Calculated properties

When thermal ALD of CuAl on Al/Cu-terminated η2-CuAl(001) (axes b < c < a) from Cu(hfac)(cod), then Al(C2H5)3 (doses: 10 Pa for 2 s then 100 Pa for 10 s, with 5 s purges, cod: 1,5-cyclooctadiene, hfac: hexafluoroacetylacetonate) is calculated with a mean-field microkinetic model on r2SCAN+rVV10//rev-vdW-DF2 (worse than guessing on published processes) (remark: this model missed its lab check; the precursor already loosens a ligand as it lands; the model has no sink for the precursor's carbon, so any that stays limits growth; saturation is unsure, as dense layers rebuild the surface; no growth of CuAl, with solid Al2O3 favoured; that may be false, as this functional puts deposition too far uphill; the co-reactant alone keeps depositing its own metal), the net Al GPC at 200 °C is 0.00 atoms/nm², the net Cu GPC at 200 °C is 0.00 atoms/nm², the net Al GPC at 300 °C is 0.00 atoms/nm² and the net Cu GPC at 300 °C is 0.00 atoms/nm².
We ran a mean-field microkinetic model on RPBE//rev-vdW-DF2 (worse than guessing on published processes) on thermal ALD of TiAl on Al-terminated γ-TiAl(110) from TiCpCl3, then Al(N(CH3)2)3, then H2 (doses: 10 Pa for 2 s then 100 Pa for 10 s then 100 Pa for 10 s, with 5 s purges) (remark: this model missed its lab check; the model has no sink for the precursor's carbon, so any that stays limits growth; saturation is unsure, as dense layers rebuild the surface; no growth of TiAl, with solid TiC favoured; that may be false, as this functional puts deposition too far uphill) and found that its net Al GPC at 400 °C is 0.026 atoms/nm² and its net Ti GPC at 400 °C is 0.00 atoms/nm².
When thermal ALD of ZrAl3 on Al-terminated D023-ZrAl3(110) from Zr(N(CH3)2)4, then Al(N(CH3)2)3, then H2 (doses: 10 Pa for 2 s then 100 Pa for 10 s then 100 Pa for 10 s, with 5 s purges) is calculated with a mean-field microkinetic model on rev-vdW-DF2 (worse than guessing on published processes) (remark: this model missed its lab check; growth from the precursor alone may be false; the model has no sink for the precursor's carbon, so any that stays limits growth; saturation is unsure, as dense layers rebuild the surface; self-limited growth, with solid C favoured; the amount may depend on the film's assumed reach; the precursor alone deposits more if its residues can form a compound), the net Al GPC at 400 °C is 76 atoms/nm² and the net Zr GPC at 400 °C is 25 atoms/nm².
We ran a mean-field microkinetic model on optB88-vdW//rev-vdW-DF2 (worse than guessing on published processes) on thermal ALD of Ni2Al3 on Al-terminated Ni2Al3(10-11) from NiCp(NO), then Al(CH3)3 (doses: 10 Pa for 2 s then 100 Pa for 10 s, with 5 s purges) (remark: this model missed its lab check; growth from the precursor alone may be false; the model has no sink for the precursor's carbon, so any that stays limits growth; no growth of Ni2Al3, with solid AlN favoured; that may be false, as this functional puts deposition too far uphill) and found that its net Al GPC at 100 °C is 0.00 atoms/nm² and its net Ni GPC at 100 °C is 0.00 atoms/nm².
When thermal ALD of CuAl2 on Al/Cu-terminated θ-CuAl2(101) from [Cu(iPr-amd)]2, then Al(CH3)2Cl, then H2 (doses: 10 Pa for 2 s then 100 Pa for 10 s then 100 Pa for 10 s, with 5 s purges, iPr-amd: N,N'-diisopropylacetamidinate) is calculated with a mean-field microkinetic model on optB88-vdW//rev-vdW-DF2 (worse than guessing on published processes) (remark: this model missed its lab check; growth from the precursor alone may be false; the precursor already loosens a ligand as it lands; the model has no sink for the precursor's carbon, so any that stays limits growth; saturation is unsure, as dense layers rebuild the surface; self-limited growth, off the film's composition, with solid AlN favoured; the amount may depend on the film's assumed reach; the cycles swing, perhaps falsely, and their mean is taken), the net Al GPC at 400 °C is 4.7 atoms/nm² and the net Cu GPC at 400 °C is 12 atoms/nm².
We ran a mean-field microkinetic model on rev-vdW-DF2 (worse than guessing on published processes) on thermal ALD of CoAl on Al/Co-terminated CoAl(110) from Co(tmeda)Cl2, then Al(CH3)3 (doses: 10 Pa for 2 s then 100 Pa for 10 s, with 5 s purges, tmeda: tetramethylethylenediamine) (remark: this model missed its lab check; the model has no sink for the precursor's carbon, so any that stays limits growth; no growth of CoAl, with solid C favoured; that may be false, as this functional puts deposition too far uphill) and found that its net Al GPC at 100 °C is 0.00 atoms/nm², its net Co GPC at 100 °C is 0.00 atoms/nm², its net Al GPC at 200 °C is 0.062 atoms/nm² and its net Co GPC at 200 °C is 0.00 atoms/nm².
We ran a mean-field microkinetic model on rev-vdW-DF2 (worse than guessing on published processes) on NiAl growth by thermal ALD (Ni(C3H5)(C5H5) → Al(C2H5)3) on NiAl(110) with mixed Al/Ni termination (doses: 10 Pa for 2 s then 100 Pa for 10 s, with 5 s purges) (remark: this model missed its lab check; the model has no sink for the precursor's carbon, so any that stays limits growth; no growth of NiAl, with solid C favoured; that may be false, as this functional puts deposition too far uphill) and found that its net Al GPC at 200 °C is 0.00 atoms/nm², its net Ni GPC at 200 °C is 0.00 atoms/nm², its net Al GPC at 400 °C is 0.060 atoms/nm² and its net Ni GPC at 400 °C is 0.00 atoms/nm².
We ran a mean-field microkinetic model on RPBE//rev-vdW-DF2 (worse than guessing on published processes) on thermal ALD of RuAl on Al/Ru-terminated RuAl(110) from Ru(chd)(CO)3, then Al(CH3)3 (doses: 10 Pa for 2 s then 100 Pa for 10 s, with 5 s purges, chd: 1,3-cyclohexadiene) (remark: this model missed its lab check; growth from the precursor alone may be false; the model has no sink for the precursor's carbon, so any that stays limits growth; no growth of RuAl, with solid C favoured; that may be false, as this functional puts deposition too far uphill) and found that its net Al GPC at 400 °C is 0.00 atoms/nm² and its net Ru GPC at 400 °C is 0.00 atoms/nm².
We ran a mean-field microkinetic model on optB88-vdW//rev-vdW-DF2 (worse than guessing on published processes) on thermal atomic layer deposition of Al3Ti from TiI4, followed by Al(CH3)3 and then H2, on the Al-terminated Al3Ti(110) surface (doses: 10 Pa for 2 s then 100 Pa for 10 s then 100 Pa for 10 s, with 5 s purges) (remark: this model missed its lab check; saturation is unsure, as dense layers rebuild the surface; no growth of Al3Ti, with solid TiC favoured; that may be false, as this functional puts deposition too far uphill; the outcome rests on a by-product's vapour pressure, which is very unsure) and found that its net Al GPC at 200 °C is -0.0076 atoms/nm².